First-principles data

AgAu3Ge4La2 (space group #115)
functional: r2SCAN
avg. Bader charge (La): 1.64 e
avg. Bader charge (Ag): -0.27 e
avg. Bader charge (Au): -0.97 e
avg. Bader charge (Ge): -0.02 e

Ni5Zn2 (space group #66)
functional: r2SCAN
avg. Bader charge (Ni): -0.12 e
avg. Bader charge (Zn): 0.31 e

Pd2Pt3Sn2 (space group #12)
functional: r2SCAN
avg. Bader charge (Pd): -0.20 e
avg. Bader charge (Pt): -0.56 e
avg. Bader charge (Sn): 1.04 e

Cl11CsHg5 (space group #12)
functional: r2SCAN+rVV10
avg. Bader charge (Cs): 0.87 e
avg. Bader charge (Hg): 0.90 e
avg. Bader charge (Cl): -0.49 e

As2FeHf6 (space group #189)
functional: r2SCAN
avg. Bader charge (Hf): 0.96 e
avg. Bader charge (Fe): -2.02 e
avg. Bader charge (As): -1.87 e

Cu12Mo3O36S5 (space group #6)
functional: r2SCAN+U
avg. Bader charge (Cu): 1.33 e
avg. Bader charge (Mo): 2.79 e
avg. Bader charge (S): 4.09 e
avg. Bader charge (O): -1.24 e

La2O6W (space group #14)
functional: r2SCAN
avg. Bader charge (La): 2.22 e
avg. Bader charge (W): 3.09 e
avg. Bader charge (O): -1.25 e

Ni4RuTi5 (space group #123)
functional: r2SCAN
avg. Bader charge (Ti): 1.35 e
avg. Bader charge (Ni): -1.31 e
avg. Bader charge (Ru): -1.51 e